Simulation summary

the gas-phase protolysis Hf(CH3O)2(OH)2 + H2O → Hf(CH3O)(OH)3 + CH3OH
functional: ωB97X-D3(BJ)
d(Hf–O) of the new bond in the first product: 1.94 Å
Hf-O Mayer BO (bond formed, product 1): 0.99
Hirshfeld atomic charge of hafnium in product 1: 0.88 e
distance between the newly bonded H and O atoms in the second product: 0.96 Å
Mayer's bond order for the new hydrogen-oxygen bond in the second-listed product: 0.98

product complex of the vapor-phase ligand redistribution HfH2(CH3O)2 + SiH4 → HfH3(CH3O) + SiH3OCH3, singlet state
functional: ωB97X-D3(BJ)
Hf-O internuclear distance for the bond broken in going from reactants to products: 2.22 Å
MBO(Hf–O) for the bond broken during the reaction: 0.33
Si-H internuclear distance for the bond broken in going from reactants to products: 2.21 Å
MBO(Si–H) for the bond broken during the reaction: 0.19
d(Hf–H) for the bond formed by the reaction: 1.90 Å
Mayer bond order of the new Hf–H bond made by the reaction: 0.75